First-principles data

Within DSH, ScGaZnO₄ (R3m) (on the lattice of InGaZnO4) is found to have a computed Eg of 5.38 eV.